Calculated properties

* Hg2Zn2S3Se (P3m1), -1.2% biaxial strain in the (11-20) plane: PET-OMat-S (machine-learned potential) cell volume per atom 24.0 A^3/atom
* monoclinic MnMoSi2 (P2_1): PBE cell volume per atom 13.3 A^3/atom